Calculated properties

DD-PBE0 on HSE06 geometries predicts that Si on Al's site next to a vacancy of Al in α-Al2O3 (R-3c) (charge -1, spin 1/2, about C1 symmetry, nucleus: Si with 6 O at 1.75 to 1.88 Å, part of the defect, 5.48 Å from the atom with the most spin) has an integrated spin magnetization in the atom's Voronoi volume of 0.000 electrons.
DFT-r2SCAN predicts that B on Si's site next to a vacancy of C in 4H-SiC (P63mc) (4H polytype, charge -1, on the C site with 4 Si at 1.88 to 1.90 Å and the Si site with 4 C at 1.88 to 1.89 Å, atom: B with 3 C at 1.63 to 1.64 Å, part of the defect) (remark: the vacancy's electrons may be shared out unevenly) has a ground-state Bader charge of B of 1.79 e.